Calculated properties

According to TASK, interstitial H near the interface of SiO2 on the polar faces of 4H-SiC (4.6 Å into the 4H-SiC from interface 1, the Si face, (0001), of 4H-SiC against SiO2, bonded to 1 C + 1 Si at charge +1, bonded to 3 Si at charge -1) (remark: one site in one model; its depth differs with its charge; the same calculation in HSE06 missed its lab check) has a thermodynamic transition level ε(+1/-1) relative to the 4H-SiC valence band maximum of 1.48 eV.